r2SCAN run on La3SbO7 (Cmcm) finished: high-frequency dielectric constant ε∞ (r2SCAN) = 4.17